Calculated properties

We ran DFT-LDA on GeSi2O6 (C2) (under biaxial strain of +2.4% in the (010) plane) and found that its computed smallest direct gap is 4.694 eV. When SnGe2C3 (Imm2) is calculated with DFT (PBE), the hole mass (harmonic mean over directions) is 0.324 m_e.